{"compound": "ZnRu3Y3", "space_group": "Cmcm", "method": "r²SCAN", "elastic constant C11 [GPa]": 136, "elastic constant C12 [GPa]": 71.7, "elastic constant C13 [GPa]": 82.2, "elastic constant C22 [GPa]": 140, "elastic constant C23 [GPa]": 97.6, "elastic constant C33 [GPa]": 154}
{"compound": "V4AlC2", "space_group": "Cmcm", "method": "r²SCAN", "vanadium 3d occupation number per atom": 3.9, "occupied V 3d band center relative to the Fermi level [eV]": -2.49, "aluminum 3p occupation number per atom": 2.4, "occupied Al 3p band center relative to the Fermi level [eV]": -3.03, "carbon 2p occupation number per atom": 3.3, "occupied C 2p band center relative to the Fermi level [eV]": -4.39}
{"compound": "AgS2IO8", "space_group": "C2/m", "method": "r²SCAN+rVV10", "electron band mass [mₑ]": 1.00}
{"compound": "ScBiO3", "space_group": "P2_1/c", "method": "r²SCAN", "calculated slope of the minimum direct gap vs. ln(V/V0) [eV]": 2.16, "bulk modulus under hydrostatic loading [GPa]": 80.2}
{"compound": "PuTl2KF6", "space_group": "C2/m", "method": "r²SCAN", "Pu magnetic moment [μB]": 4.34}
{"compound": "ZrInKF6", "space_group": "P-31c", "method": "r²SCAN", "average Bader volume of K [Å^3]": 21.3, "average Bader volume of In [Å^3]": 31.8, "average Bader volume of Zr [Å^3]": 9.9, "average Bader volume of F [Å^3]": 17.9}
{"compound": "K2TeI2Cl4", "space_group": "I4/m", "method": "r²SCAN+rVV10", "DOS effective mass md* of the conduction band [mₑ]": 2.5, "NC (300 K) [cm^-3]": 9.7e+19, "energy of the next conduction band above the lowest one [eV]": 0.83, "hole effective mass [mₑ]": 1.2, "density-of-states mass md* for holes [mₑ]": 1.1, "effective density of states for holes at room temperature [cm^-3]": 3e+19}
{"compound": "Cu2Bi2YO4Te2", "space_group": "I4/mmm", "method": "r²SCAN+rVV10", "average volume per atom [A^3/atom]": 18.1}
{"compound": "BaCaCuAl", "space_group": "R3m", "method": "r²SCAN+rVV10", "plasma frequency [eV]": 3.11, "rms electron group velocity at EF [×10⁵ m/s]": 3.67, "ρ0λ product [×10⁻¹⁶ Ω m²]": 22.0, "minimum plasma frequency [eV]": 2.06, "largest intraband plasma frequency [eV]": 3.52, "ρ0λ along the best axis [×10⁻¹⁶ Ω m²]": 18.0}
{"compound": "Sn2Ti5N3", "space_group": "R-3m", "method": "r²SCAN", "worst-axis ρ0λ [×10⁻¹⁶ Ω m²]": 20.2}
{"compound": "MnTaP", "space_group": "Pnma", "method": "r²SCAN", "plasma frequency [eV]": 3.13, "rms electron group velocity at EF [×10⁵ m/s]": 3.19, "ρ0λ product [×10⁻¹⁶ Ω m²]": 17.3, "minimum plasma frequency [eV]": 3.08, "largest intraband plasma frequency [eV]": 3.21, "ρ0λ along the best axis [×10⁻¹⁶ Ω m²]": 16.0}
{"compound": "WRb3I2F6", "space_group": "C2/m", "method": "r²SCAN+U", "energy above the convex hull [meV/atom]": 76, "density [g/cm3]": 3.42}
{"compound": "Sr2CrPt3As4", "space_group": "P-4m2", "method": "r²SCAN", "Fermi-level DOS projected onto Sr 4d orbitals (per eV per Sr atom)": 0.14, "Fermi-level DOS projected onto Cr 3d orbitals (per eV per Cr atom)": 0.56, "Fermi-level DOS projected onto Pt 5d orbitals (per eV per Pt atom)": 0.23, "Fermi-level DOS projected onto As 4s orbitals (per eV per As atom)": 0.032, "Fermi-level DOS projected onto As 4p orbitals (per eV per As atom)": 0.24}
{"compound": "Sn2Ga7In3", "space_group": "P2/m", "method": "r²SCAN", "worst-axis ρ0λ [×10⁻¹⁶ Ω m²]": 11.2}
{"compound": "BiSc6Sb5", "space_group": "C2/m", "method": "r²SCAN+rVV10", "Fermi-level DOS projected onto Sc 3d orbitals (per eV per Sc atom)": 0.20, "Fermi-level DOS projected onto Bi 6s orbitals (per eV per Bi atom)": 0.00, "Fermi-level DOS projected onto Bi 6p orbitals (per eV per Bi atom)": 0.094, "Fermi-level DOS projected onto Sb 5s orbitals (per eV per Sb atom)": 0.001, "Fermi-level DOS projected onto Sb 5p orbitals (per eV per Sb atom)": 0.077}
{"compound": "PaK2RbF8", "space_group": "I-4m2", "method": "r²SCAN", "rubidium 4p occupation number per atom": 6.0, "occupied Rb 4p band center relative to the valence band maximum [eV]": -6.31, "potassium 3p occupation number per atom": 6.0, "occupied K 3p band center relative to the valence band maximum [eV]": -9.20, "protactinium 6d occupation number per atom": 1.3, "occupied Pa 6d band center relative to the valence band maximum [eV]": -2.42}
{"compound": "In9MgLa2", "space_group": "P4/mmm", "method": "r²SCAN", "400–700 nm absorption cross section per volume of a sphere in water in the small-particle limit [μm²/μm³]": 11, "700–1350 nm absorption cross section per volume of a sphere in water in the small-particle limit [μm²/μm³]": 2.2}
{"compound": "Bi6TeO12", "space_group": "R-3", "method": "r²SCAN", "elastic constant C15 [GPa]": -6.9}
{"compound": "Mg2Ca5Sr5", "space_group": "C2/m", "method": "r²SCAN", "enthalpy of formation [eV per atom]": 0.03}
{"compound": "CrRh2Pt8", "space_group": "C2/m", "method": "r²SCAN", "shear modulus [GPa]": 96.3, "Young modulus [GPa]": 256, "Poisson coefficient": 0.33, "density [g/cm3]": 18.4, "bulk modulus under hydrostatic loading [GPa]": 245, "universal anisotropy index A^U": 0.35}
{"compound": "Au2La2Sr", "space_group": "P4/mbm", "method": "r²SCAN", "enthalpy of formation [eV per atom]": -0.67}
{"compound": "CuRhZr4", "space_group": "P4/mmm", "method": "r²SCAN", "mean interband ε″ (800–2500 nm)": 46}
{"compound": "A7 P", "space_group": "R-3m", "method": "r²SCAN+rVV10", "shear modulus [GPa]": 69.2, "Young modulus [GPa]": 155, "Poisson coefficient": 0.12, "density [g/cm3]": 3.26, "bulk modulus under hydrostatic loading [GPa]": 57.6, "universal anisotropy index A^U": 2.2, "experimental value": "bulk modulus 46 GPa (rhombohedral, powder, high-pressure phase, extrapolated to zero pressure, diamond anvil XRD); P (cubic): density 1.83 g/cm³; P (plastic crystal phase): shear modulus 1.8 GPa; P (white, I-43m): Young's modulus 4.61 GPa, Poisson's ratio 0.335"}
{"compound": "Sc2Sm2BaO7", "space_group": "P4_2/mnm", "method": "r²SCAN", "average Bader volume of Ba [Å^3]": 22.6, "average Bader volume of Sm [Å^3]": 15.7, "average Bader volume of Sc [Å^3]": 8.1, "average Bader volume of O [Å^3]": 14.0}